{"compound": "amorphous phase of In-Ga-Zn-O with 2:1:1 cation stoichiometry", "system": "O atom (bonded to 1 Ga and 2 Zn; 3.40 Å from the defect) at interstitial H (charge -1; as a hydroxyl; nearest metals Zn at 2.6 Å, In at 2.7 Å, In at 3.0 Å, In at 3.1 Å and In at 3.1 Å)", "method": "r2SCAN", "remark": "such values missed their lab check; a learned potential made the glass; metals trap two of the electrons, and in HSE06 such forms are almost never as stable as charge +1; includes a lasting rearrangement of the glass", "¹⁷O quadrupolar coupling constant C_Q [MHz]": 5.32, "quadrupole asymmetry parameter η": 0.37}
{"compound": "(101) face of α-cristobalite (SiO2) bearing 4.9 single silanols (≡Si–OH) per square nanometre", "system": "reaction Sn-O-H* + SiH3(NiPr2) → Sn-O-SiH3* + HNiPr2 (next cycle's ligand exchange; following O-H* + SnCl4 → O-SnCl3* + HCl and then O-SnCl3* + H2O → O-SnCl2(OH)* + HCl and then O-SnCl2(OH)* + H2O → O-SnCl(OH)2* + HCl and then O-SnCl(OH)2* + H2O → O-Sn(OH)3* + HCl; the grafted Sn is bonded to one O and one OH of the surface), periodic cell with a 1.63 nm² cross section", "method": "rev-vdW-DF2//r²SCAN+rVV10", "remark": "not checked against measurements; the starting surface has a lower form", "reactant adsorption energy (negative if bound) [eV]": -0.75, "energy of the separated products relative to the separated reactants for the best site identified [eV]": -0.68}
{"compound": "reaction 2 Co(iPr-amd)2(g) + 11 Al(CH3)3(g) + 19/2 H2(g) → Co2Al9(s) + 2 AlH2(iPr-amd)(g) + 6 CH3CHCH2(g) + 4 HCN(g) + 27 CH4(g)", "system": "iPr-amd: N,N'-diisopropylacetamidinate", "method": "RPBE//rev-vdW-DF2", "remark": "this method missed its lab check, putting depositions too far uphill", "E_elec(products) − E_elec(reactants) [eV]": -16.55, "thermodynamic driving force as ΔG of reaction at 200 °C, each gas at 1 bar [eV]": -24.47, "thermodynamic driving force as ΔG of reaction at 300 °C, each gas at 1 bar [eV]": -26.24, "thermodynamic driving force as ΔG of reaction at 400 °C, each gas at 1 bar [eV]": -27.91}
{"compound": "amorphous phase of In-Ga-Zn-O with 1:2:1 cation stoichiometry", "system": "O atom (bonded to 1 In and 2 Ga; 3.12 Å from the defect) at an O vacancy holding one H (charge -1; as H on metal; the missing O was bonded to 1 In, 1 Ga and 1 Zn; nearest metals In at 1.6 Å, Zn at 1.9 Å, Ga at 2.1 Å, Ga at 3.1 Å and Ga at 3.3 Å)", "method": "LAK on r²SCAN geometries", "remark": "such values missed their lab check; a learned potential made the glass; it may ionize in a larger cell; metals trap two of the electrons, and in HSE06 such forms are almost never as stable as charge +1; includes a lasting rearrangement of the glass", "¹⁷O quadrupolar coupling constant C_Q [MHz]": 4.85}
{"compound": "hexagonal La2O3", "space_group": "P-3m1", "system": "Y on La's site next to Zr on La's site, charge -1, atom: Zr with 5 O at 2.08 to 2.16 Å, part of the defect", "method": "r2SCAN", "ground-state Bader charge of Zr [e]": 2.07}
{"compound": "a-InGaO (In:Ga = 1:5)", "system": "O atom (bonded to 4 Ga at 1.86 to 2.14 Å), defect-free quenched configuration #8", "method": "r2SCAN", "remark": "such values missed their lab check; a learned potential made the glass", "¹⁷O quadrupolar coupling constant C_Q [MHz]": 2.57, "quadrupole asymmetry parameter η": 0.87}
{"compound": "gaseous ZnI2", "system": "name: zinc diiodide", "method": "binary-encounter-Bethe (BEB) theory on G0W0 levels//ωB97X-D3(BJ)", "remark": "this method missed its lab check", "peak electron-impact total ionization cross section (TICS) [Å²]": 13.6}
{"compound": "excess Ge atom in non-crystalline Ir45Ta55", "system": "atom relaxed after insertion at the largest voids, unweighted mean over sites", "method": "RPBE on r²SCAN geometries", "remark": "not checked against measurements; a learned potential made the glass", "E_sol vs. bulk Ge [eV]": -0.07}